When Ge2BiSb3Te5Se3 (space group Cm) is calculated with HSE06 (remark: doubtful: it includes the strain energy of another functional's geometry), the formation energy referenced to the Cm phases of Ge2BiSb3Te8 and Ge2BiSb3Se8 is 14.94 meV/atom.